intermediate II of the aqueous-phase cleavage of Si–N in Si(NH2)3–NH2 (silicon nitride cluster) by the F⁻ anion, 1 further explicit water, etchant at 1 mol/L, associative path; at this point: adduct by B3LYP-D4/C-PCM -> distance between the central Si and the leaving N 1.982 Å, Si–F distance to the incoming group 1.740 Å, angle between the newly formed bond and the leaving-group bond 180 degrees
rupture of the Ti–N linkage of TiF3-NH2, a molecular model of the oxidised titanium nitride surface, by the F⁻ anion in aqueous medium, 3 additional explicit H₂O, etchant at 1 mol L⁻¹, path starting with binding of the new group at the metal center by B3LYP-D4/C-PCM (remark: this method missed its lab check; the metal has fewer neighbors than in many solids, so may react far more easily than its film; the metal may hold too few waters; ωB97M-V's barriers on metals are below measured ones) -> Gibbs free energy rise ΔG (25 °C, between the two barrier-defining points of ωB97M-V) 41.0 kJ mol⁻¹
zinc-blende gallium phosphide, silver replacing gallium (AgGa), ground-state configuration in each charge state by r²SCAN (remark: not checked against measurements) -> trace of the relaxation volume tensor for q = -2, E_F at the VBM 4.9 Å^3, ΔV_rel (q = -2, E_F = E_C) 11.0 Å^3, gradient of formation energy against tensile biaxial strain, (001) plane, charge -2, p-type limit (E_F at VBM) -31 meV/%, strain coefficient of the formation energy for uniaxial stress along [110], tension positive, charge state q = -2, E_F = VBM -15 meV/%
OH-terminated α-cristobalite SiO2(101) with 4.9 single Si-OH groups per nm², band of the Si-O stretch of OH bonded to Si (mixed with the bend of OH bonded to Si; motion of the slab's own bonds; 2 modes per cell) at the reacting site after the step O-Mo(NMe2)3* → O-MoH(NMe2)2* + MeN=CH2 (earlier: Mo(NMe2)4 binds at O-H and loses NMe2 as HNMe2), simulation cell of 1.6 nm² by PBEsol (remark: such values missed their lab check in r2SCAN+rVV10; the product may have lower forms) -> mean harmonic wavenumber weighted by IR intensity 896 cm-1
α-alumina [R-3c, #167], silicon–hafnium complex (SiAl–HfAl), ground-state configuration in each charge state by HSE06 (remark: the pair may not be bound; its two charges lie on unlike sites or axes; not checked against measurements) -> thermodynamic transition level ε(+2/0) relative to the valence band maximum at a hydrostatic volumetric strain of -1.5% 5.595 eV, thermodynamic transition level ε(+2/0) relative to the valence band maximum at a hydrostatic volumetric strain of +1.5% 5.402 eV, (+2/0) charge transition level above the VBM at -2% biaxial strain in the (001) plane 5.676 eV, (+2/0) charge transition level above the VBM at +2% biaxial strain in the (001) plane 5.104 eV, ε(+2/0) − E_VBM for the lowest-energy orientation under [100] uniaxial stress at -1% strain 5.535 eV, ε(+2/0) − E_VBM for the lowest-energy orientation under [100] uniaxial stress at +1% strain 5.437 eV
elementary step Al(CH3)3* → Al(CH3)2* + CH3* on the Al/Rh termination of RhAl(110) in the presence of 15.8 preadsorbed Rh atoms/nm², A = 1.01 nm² by rev-vdW-DF2 (remark: this method missed its lab check on clean surfaces' barriers; only an estimate, as no saddle converged; the clean surface's value is doubtful; further bonds break past the saddle) -> coverage-induced shift of the transition-state energy from its clean-surface value, both relative to the gas phase -0.95 eV
thermal ALD of CuAl2 on Al/Cu-terminated θ-CuAl2(101) from [Cu(iPr-amd)]2, then Al(CH3CH(CH2)CH3)3, doses: 10 Pa for 2 s then 100 Pa for 10 s, with 5 s purges, iPr-amd: N,N'-diisopropylacetamidinate by a mean-field microkinetic model on rev-vdW-DF2 (worse than guessing on published processes) (remark: this model missed its lab check; growth from the precursor alone may be false; the precursor already loosens a ligand as it lands; the model has no sink for the precursor's carbon, so any that stays limits growth; saturation is unsure, as dense layers rebuild the surface; unlimited, CVD-like growth from an endless supply of gas, off the film's composition, with solid AlN favoured; the amount may depend on the film's assumed reach; the co-reactant alone keeps depositing its own metal) -> net Al growth per cycle at 300 °C 340000 atoms/nm², net Cu growth per cycle at 300 °C 42 atoms/nm², net Al growth per cycle at 400 °C 2.9e+06 atoms/nm², net Cu growth per cycle at 400 °C 50 atoms/nm²
clean Rh(111), band of the rock of CH3 bonded to two Rh (the higher in wavenumber of 2 such; one mode per cell) at the reacting site before the step Me* + H* → CH4 (earlier: CH4 dissociates at a bond to H), simulation cell of 1.0 nm² by r2SCAN+rVV10 (remark: such values missed their lab check in r2SCAN+rVV10) -> harmonic normal-mode frequency 706 cm-1, harmonic freq. (deuterated, H → D) 520 cm-1